DFT results

## CuYS2 (Pnma)
SevenNet-l3i5 (machine-learned potential) results
energy relative to the C2/m structure: 3.85 meV/atom

## AsSb (P2_1/m)
vdW-DF3-opt1 results
remark: doubtful: it includes the strain energy of another functional's geometry
energy relative to the C2/m structure: 93.06 meV/atom

## CuS (F-43m)
rSCAN results
remark: doubtful: it includes the strain energy of another functional's geometry
energy relative to the C2/m structure: -81.63 meV/atom

## cubic diamond (C)
GFN1-xTB (tight binding) results
energy relative to the C2/m structure: -185.8 meV/atom

## monoclinic NaSbS2, starting from the P-1 structure
r²SCAN+D3(BJ) results
remark: doubtful: it includes the strain energy of another functional's geometry
energy relative to the C2/m structure: -22.83 meV/atom

## zinc-blende InSb (F-43m)
HSE06 hybrid DFT results
remark: doubtful: it includes the strain energy of another functional's geometry
energy relative to the C2/m structure: -334.8 meV/atom

## rutile-type SiO2
vdW-DF2 results
energy relative to the C2/m structure: -52.82 meV/atom